Simulation summary

Calculations on butanethiol adsorbed on a-SiO2 (4.1 OH/nm²) (1.45 nm² cell) with optB88-vdW//r2SCAN+rVV10 (remark: not checked against measurements; one patch of a glass that a learned potential made; the slab has a lower form) yield a non-dissociative adsorption energy (negative if bound) of -1.14 eV.